According to RPBE//r2SCAN+rVV10, the reaction GaCl3(g) + H* → GaCl2* + HCl(g) (exchange with a surface group; the two bonds swap partners) at a surface Si atom on H-covered Si(110) (in-plane supercell area 1.25 nm²) (remark: not checked against measurements) has an E_ads of the unreacted molecule (negative = bound) of 0.19 eV.